First-principles data

## WV3Se8 [Cm], sheet, 1 layer
HSE06+D3(BJ) results
remark: doubtful
electron affinity (EA): 5.57 eV

## PdNiGa [P4/nmm, tetragonal], iron replacing palladium (Fe_Pd), substitution level 1/8
hybrid DFT (HSE06) results
remark: doubtful
substitutional energy: 0.76 eV

## ScTiNi [P-62m, hexagonal], hafnium replacing titanium (Hf_Ti), substitution level 1/9
BEEF-vdW results
electronic DOS in a window of about ±0.4 eV centered on the Fermi energy: 0.959 states/eV per atom

## ordered Mg3In0.5Al0.5 [P4/mmm, tetragonal], manganese replacing magnesium (Mn_Mg) (next to 4 In and 8 Mg), substitution level 1/24
DFT (r2SCAN) results
electronic DOS in a window of about ±0.4 eV centered on the Fermi energy: 0.402 states/eV per atom
spin polarization near the Fermi level: -3.88 %
maximum atom-resolved spin moment: 4.225 Bohr magnetons

## TiNiGe, thin film exposing the (110) face, around 8 Å in thickness, indices relative to the ordered structure's axes
optB86b-vdW results
electron affinity (EA): 4.22 eV

## Hf2VSe3Te3 [Cm, monoclinic], isolated sheet, thickness of 2 layers
r²SCAN+D3(BJ) results
electronic DOS in a window of about ±0.2 eV centered on the Fermi energy: 0.298 states/eV per atom
spin polarization near the Fermi level: 52.58 %
maximum atom-resolved spin moment: 1.721 Bohr magnetons

## W2TiMoSe8 [Pmm2, orthorhombic], tellurium replacing selenium (Te_Se) (next to 1 Ti and 2 W), substitution level 1/16
DFT (r2SCAN) results
remark: doubtful: the average over energy may be far from the value at the Fermi level itself, and can even change the other way
electronic DOS in a window of about ±0.4 eV centered on the Fermi energy: 0.291 states/eV per atom

## RhTeBr [P3m1, trigonal], manganese replacing rhodium (Mn_Rh), substitution level 1/9
DFT (r2SCAN) results
total magnetic moment per cell: 4 Bohr magnetons
maximum atom-resolved spin moment: 4.183 Bohr magnetons

## PtZn3, thin film exposing the (100) face, approx. thickness 8 Å, Ni instead of the outermost Pt
HISS results
remark: doubtful
electronic DOS in a window of about ±0.2 eV centered on the Fermi energy: 0.247 states/eV per atom

## TiCo2Ga3 [Cmcm, orthorhombic]
DFT (PBEsol) results
highest Γ-point phonon frequency of the simulation cell: 334.4 1/cm

## PtCu6Zn [P4/mmm], neutral Pt vacancy, 32-atom cell
DFT (PBEsol) results
electronic DOS in a window of about ±0.4 eV centered on the Fermi energy: 0.326 states/eV per atom

## Fe4Co3Ni9 [P-4m2, tetragonal]
DFT (r2SCAN) results
E_f: -0.11 eV atom⁻¹

## (010)-oriented ordered Sc0.25In0.25Al0.5N surface [C2/m, monoclinic], 4.6-Å-thick slab
HISS results
remark: doubtful: the run may have ended in a false, metastable or unconverged electronic or spin state
theoretical E_gap: 0.00 eV

## PbSnO3 [R3c, rhombohedral]
BEEF-vdW results
E_f: -1.45 eV atom⁻¹

## Ti4SiBi2, thin film exposing the (101) face, thickness ≈ 9 Å, indices referred to the ordered cell, Zr substituted for the outermost Ti
hybrid DFT (HSE06) results
theoretical E_gap: 0.00 eV

## SiO2 [P1], Nb substituting for Si (site 2 of 4), 25% Nb
DFT (PBEsol) results
a-axis lattice constant: 5.137 Å
cell parameter along the b axis: 7.247 Å
unit cell dimension c: 7.089 Å
⟨dNN⟩ (dopant site, 4-fold coordination): 1.909 Å
change in cell volume per atom: 13.51 %